Zr5IrZn4 intermetallic (space group P4/mmm) | r2SCAN | average Bader volume of Zr: 15.9 Å^3 | average Bader volume of Ir: 24.3 Å^3 | average Bader volume of Zn: 19.7 Å^3
Ba2GaSn2 intermetallic (space group C2/m) | r2SCAN | average Bader volume of Ba: 31.1 Å^3 | average Bader volume of Ga: 26.1 Å^3 | average Bader volume of Sn: 40.7 Å^3
Y5TaN6 (yttrium tantalum nitride) (space group C2/m) | r2SCAN | average Bader volume of Y: 12.9 Å^3 | average Bader volume of Ta: 11.4 Å^3 | average Bader volume of N: 14.6 Å^3
Zr6Zn2In (space group Immm) | r2SCAN | average Bader volume of Zr: 20.0 Å^3 | average Bader volume of Zn: 21.5 Å^3 | average Bader volume of In: 28.7 Å^3